Calculated properties

interstitial H near the interface of Al2O3 on In-terminated InP(001), 9.1 Å into the InP from interface 1, the upper cation-terminated (001) face of InP against Al2O3, bonded to 1 P at charge +1, bonded to 1 In at charge -1 by HSE06 (remark: one site in one model; this method missed its lab check) => A_iso(115In) of the atom with the highest spin population, q = 0 3657.3 MHz
a free-standing (111) film of 6 cation layers cut from polar orthorhombic (Pca21) Hf0.5Zr0.5O2, polar axis c, Hf and Zr in alternate planes, with 1 × (OH⁻ added on the positive face and H⁺ added on the negative face), doped with 2 Gd for Hf and 1 O vacancy per 45 Å² cell, dopants in the middle layers by r2SCAN+rVV10 (remark: not checked against measurements; the doped film is only metastable; sensitive to the arrangement of H; the k-mesh can miss a band edge; 4f levels left out) => ionisation energy of the positively polarised face 6.58 eV, ionization potential (IP) of the negative polar face 5.57 eV, electron affinity χ of the positively poled surface 2.84 eV, electron affinity (EA) on the face with negative polarisation charge 1.83 eV, computed VBM–CBM gap (counting any surface states) 3.74 eV
α-alumina (space group No. 167), carbon hopping between interstitial positions, path: the lowest for long-range travel, charge +4 by r2SCAN (remark: depends on the cell's size; a rival form or path lies close; not checked against measurements) => lowest principal value of the elastic dipole difference, saddle point minus orientation-averaged ground state (positive = expansive) -7.5 eV, middle eigenvalue of ΔP = P_saddle − ⟨P_ground state⟩, with ⟨ ⟩ the average over orientations (positive for lattice expansion) 5.8 eV, highest principal value of the activation elastic dipole tensor (saddle point minus orientation-averaged ground state, positive for expansion) 22.4 eV
O-site C with added H close to the a-HfO2/a-In3GaZn2O8 interface, 6.4 Å deep in a-In3GaZn2O8, measured from interface 2 by r2SCAN (remark: one site in one model; includes a wider rearrangement of the stack; the passivant doesn't stay bonded at the defect; not checked against measurements) => binding energy versus interstitial H 6.3 Å into amorphous In3GaZn2O8, positive if bound, p-type limit with EF at the a-In3GaZn2O8 VBM 0.53 eV, H dissociation energy to interstitial H 6.3 Å into a-In3GaZn2O8, EF at the CBM of a-In3GaZn2O8 0.53 eV
gas-phase reaction SiHI2CH3 + HI → SiHI3 + CH4 by ωB97M-V//ωB97X-D3(BJ) (remark: this method missed its lab check on activation energies) => H(TS) − H(separated reactants) at 298 K on the singlet (S = 0) surface 189.9 kJ/mol
amorphous multicomponent oxide with In, Ga and Zn cations in a mole ratio of 1:2:1, O atom (bonded to 1 In, 1 Ga and 1 Zn at 1.84 to 2.07 Å), defect-free, melt-quenched sample 6 by HSE06 on r2SCAN geometries (remark: such values missed their lab check; a learned potential made the glass) => ¹⁷O NMR quadrupolar coupling parameter C_Q 5.05 MHz
monoclinic ZrO2 (space group P21/c), In on Zr's site, charge +1, spin 1, about C1 symmetry, nucleus: Zr with 7 O at 2.08 to 2.21 Å, 3.75 Å from the atom with the most spin by PBEsol on HSE06 geometries (remark: a lower, rearranged state exists; the isotropic part is numerically unsure by about 3 MHz; the isotropic part lacks core polarization) => isotropic ⁹¹Zr HFCC 5.31 MHz
wurtzite beryllium oxide (space group No. 186), Nb_{Be} by r2SCAN (remark: the spin is unsure) => no. of unpaired e⁻ (charge -4) 1, local magnetic moment on the Nb atom in charge state +2, within its PAW sphere 0.77 Bohr magnetons, local magnetic moment on the Nb atom in charge state +1, within its PAW sphere 1.50 Bohr magnetons, local magnetic moment on the Nb atom in charge state -2, within its PAW sphere 0.57 Bohr magnetons, local magnetic moment on the Nb atom in charge state -4, within its PAW sphere 0.52 Bohr magnetons
dissociation of adsorbed AlH(CH3)2 into adsorbed Al(CH3)2 and H on Al/Ir-terminated IrAl(110) at a preadsorbed Ir coverage of 15.6 nm⁻², simulation cell of 1.02 nm² in the surface plane by harmonic transition-state theory on RPBE//rev-vdW-DF2 => log10 of the fraction of gas-phase collisions with the surface that lead to reaction at 300 °C 0.0
bare Ru(0001), band of the Mo-F stretch of F bonded to Mo and Ru (the higher in wavenumber of 2 such; one mode per cell) at the reacting site after the step MoF6 → MoF5* + F*, 1.0 nm² cell by rev-vdW-DF2 (remark: such values missed their lab check in r2SCAN+rVV10; the product may have lower forms) => band position (harmonic approximation) 488 1/cm
amorphous In-Ga oxide (In:Ga = 1:5), Ga atom (bonded to 4 O; 3.71 Å from the defect) at an O vacancy holding two H (charge +2; as one H on metal and a hydroxyl; the missing O was bonded to 1 In and 2 Ga; nearest metals Ga at 1.8 Å, Ga at 1.9 Å, In at 2.3 Å, Ga at 3.1 Å and Ga at 3.3 Å) by r2SCAN (remark: not checked against measurements; a learned potential made the glass; without the cell's charged background, about 0.2 eV higher per unit of positive charge; with the core hole its sign may differ) => Ga 1s XPS binding energy shift (initial-state approximation) referenced to the mean of all Ga sites in the defect-free film 0.17 eV, initial-state Ga 1s core-level binding energy shift relative to the same atom in the defect-free structure -0.08 eV
cubic platinum (Pt) (space group No. 225), A-step kink (close-packed edge, square microfacet) on (111) terraces, from the unreconstructed (15 13 23) vicinal surface, kink spacing 12.5 Å, terrace width 9.1 Å by LDA on rescaled PBEsol geometries (remark: the same calculation in r2SCAN+rVV10 missed its lab check) => average distance between independent, thermally generated kinks as estimated at 25 °C 320 nm, average distance between independent, thermally generated kinks as estimated at 200 °C 19 nm, average distance between independent, thermally generated kinks as estimated at 400 °C 4.6 nm
cubic tantalum nitride (TaN) (space group No. 225), freestanding 3.08 nm (100) film, at 300 K, for charge transport in the [001] direction in a slab of 14 atomic planes by PBEsol on rescaled r2SCAN geometries (remark: not checked against measurements; partly reconstructed from the ideal cut) => ballistic conductance per unit width G/W 51.8 G₀/nm, specific ballistic conductance Gb/A 1.31 ×10¹⁵ S/m², ratio of ballistic conductance per cross-sectional area to that of the bulk 0.874, bulk-normalized conductivity (CRTA, same τ as bulk) 0.761
SiH3SiH2SiH2 adsorbed on Ru/Si-terminated CsCl-type RuSi(110) precovered with 2.1 tmm per nm², 0.97 nm² cell, tmm: trimethylenemethane by optB88-vdW//rev-vdW-DF2 (remark: the same calculation in rev-vdW-DF2 missed its lab check on clean surfaces; the surface itself rearranges; an adsorbate has partly split) => ΔEf [SiH4(g)/H2(g) reference] -3.10 eV, adsorption energy difference from the bare surface (positive if weaker) -0.16 eV
amorphous Ga-Zn oxide (Ga:Zn = 1:2), Zn atom (with a share of the trapped electrons; neighbours O at 1.97, 2.05 and 2.22 Å; nearest metal Zn at 2.34 Å; 2.39 Å from the defect) at interstitial H (charge -1; as a hydroxyl; nearest metals Zn at 2.2 Å, Zn at 2.4 Å, Zn at 2.4 Å, Zn at 2.4 Å and Zn at 2.7 Å) by r2SCAN (remark: such values missed their lab check; a learned potential made the glass; metals trap two of the electrons, and in HSE06 such forms are almost never as stable as charge +1; includes a lasting rearrangement of the glass; the sign means little, as η is near 1) => C_Q(⁶⁷Zn) 25.9 MHz, quadrupolar asymmetry parameter ηQ 0.88
indium zinc oxide (amorphous, 1 In per 1 Zn), O atom (neighbours Zn at 1.95 Å (which has 4 O), Zn at 1.96 Å (4 O), In at 2.10 Å (3 O), In at 2.51 Å (5 O); 2.86 Å from the defect) at an O vacancy (charge 0; the missing O was bonded to 1 In and 2 Zn; nearest metals In at 1.2 Å, Zn at 1.8 Å, Zn at 1.8 Å, In at 3.4 Å and Zn at 3.5 Å) by r2SCAN with half a core hole (remark: such values missed their lab check; a learned potential made the glass) => O K-edge absorption onset shift relative to the same atom without the defect 0.33 eV, ΔE_centroid (O K-edge XAS, relative to the same atom without the defect) -0.23 eV